Calculated properties

amorphous Si3N4 at surface coverages of 4.3 nm⁻² for NH2 and 4.3 nm⁻² for NH, band of the symmetric C-H stretch of CH3 bonded to N (mixed with the C-H stretch of CH3 bonded to N; the lower in wavenumber of 2 such; 4 modes per cell) at the reacting site after the step N-H* + Hf(NMe2)4 → N-Hf(NMe2)3* + HNMe2, 1.2 nm² per periodic cell by DFT (PBEsol) (remark: such values missed their lab check in r2SCAN+rVV10; one small patch, and a learned potential made the glass; the product may have lower forms) -> mean harmonic wavenumber weighted by IR intensity 2845 cm⁻¹
amorphous SiO2 surface model (OH coverage = 4.1 nm⁻²), gain peak (mostly the antisymmetric Si-O stretch of O bonded to two Si) in the infrared difference spectrum (after less before, reacting groups only, field normal to the surface, 20 cm-1 line width) of the step O-H* + SiMe3(OEt) → O-SiMe2(OEt)* + CH4, 1.5 nm² per periodic cell by r2SCAN+rVV10 (remark: such values missed their lab check in r2SCAN+rVV10; one small patch, and a learned potential made the glass; the product may have lower forms) -> harmonic normal-mode frequency 1120 cm⁻¹
Si(110) with adsorbed H covering the rest of the surface, band of the Ge-H stretch of GeH bonded to three Si (one mode per cell) at the reacting site before the step Cl* + H* → HCl(g) (at two top atoms that face each other across a trough (Ge-Cl and Ge-H)), 1.3 nm² per periodic cell by DFT (PBEsol) -> harmonic normal-mode frequency 2031 cm⁻¹
pristine Mo(110) slab, gain peak (mostly the antisymmetric deformation of CH3 bonded to C) in the infrared difference spectrum (after less before, reacting groups only, field normal to the surface, 20 cm-1 line width) of the step AlMe2(OiPr) → AlMe(OiPr)* + Me*, 1.1 nm² per periodic cell by r2SCAN+rVV10 (remark: such values missed their lab check in r2SCAN+rVV10; the product may have lower forms) -> harmonic normal-mode frequency 1471 cm⁻¹
wurtzite gallium nitride, scandium substitutional on gallium adjacent to a nitrogen interstitial, charge -1, C1 symmetry, local vibrational mode: the 2nd highest of 5 by DFT (r2SCAN) (remark: the structure may be metastable in r2SCAN) -> mode frequency (harmonic) 816 cm⁻¹, ν̃_harm (¹⁴N → ¹⁵N at the defect's N) 806 cm⁻¹, ω_harm (¹⁴N → ¹⁵N at an N 1.45 Å from the defect N) 805 cm⁻¹
bare TiO2(101) (anatase), band of the Mo-O stretch of O bonded to Mo (one mode per cell) at the reacting site after the step MoO2Cl2 → MoO2Cl* + Cl*, 1.2 nm² per periodic cell by r2SCAN+rVV10 (remark: such values missed their lab check in r2SCAN+rVV10; the product may have lower forms) -> harmonic normal-mode frequency 1039 cm⁻¹
hydrogen-terminated germanium (100)-(2×1) with one hydrogen atom at each end of every dimer, band of the C-H stretch of CH3 bonded to N (the lower in wavenumber of 2 such; one mode per cell) at the reacting site after the step Ge-H* + Hf(NEtMe)4 → Ge-NEtMe* + HfH(NEtMe)3, 1.3 nm² per periodic cell by r2SCAN+rVV10 (remark: the product may have lower forms) -> harmonic normal-mode frequency 2930 cm⁻¹, Morse estimate of the anharmonic vibrational wave number 2791 cm⁻¹, harmonic frequency with H replaced by D 2113 cm⁻¹
pristine Ru(0001) slab, band of the skeletal bend at CH bonded to two C and Ru (mixed with the bend of CH bonded to two C and Ru; skeletal bend at Ru bonded to two C and 9 Ru; the 2nd highest in wavenumber of 3 such; one mode per cell) at the reacting site after the step RuCp2 → Ru(C5H5)* + C5H5*, 1.0 nm² per periodic cell by rev-vdW-DF2 (remark: such values missed their lab check in r2SCAN+rVV10; the product may have lower forms) -> harmonic normal-mode frequency 744 cm⁻¹